Simulation summary

an O vacancy near the interface of SiO2 on relaxed Si0.25Ge0.75(001), 2.9 Å into the amorphous SiO2 from interface 2, at a site bonded to 2 Si | TASK (remark: one site in one model; shallow levels aren't counted) | stable charge state across the Si₀.₂₅Ge₀.₇₅ band gap 0.00 e